Calculations on an O atom (bonded to 3 In and 1 Zn; 2.85 Å from the defect) at an O vacancy holding two H (charge 0; as two H on metals; the missing O was bonded to 4 In and 1 Zn; nearest metals Zn at 1.7 Å, In at 2.4 Å, In at 2.6 Å, In at 2.7 Å and In at 2.7 Å) in a-In-Zn-O (cation ratio In:Zn = 5:1) with HSE06 on r2SCAN geometries (remark: such values missed their lab check; a learned potential made the glass; the sign means little, as η is near 1) yield a ¹⁷O QCC (C_Q) of 2.29 MHz.

Calculations on an O atom (bonded to 1 In, 1 Ga and 1 Zn; 3.70 Å from the defect) at an O vacancy holding two H (charge +2; as one H on metal and a hydroxyl; the missing O was bonded to 3 Zn; nearest metals Zn at 1.8 Å, Zn at 2.2 Å, Zn at 2.5 Å, Zn at 3.2 Å and In at 3.7 Å) in melt-quenched amorphous InGaZnO4 (quench rate 270 K/ps) with HSE06 on r2SCAN geometries (remark: such values missed their lab check; a learned potential made the glass) yield a ¹⁷O QCC (C_Q) of 5.20 MHz.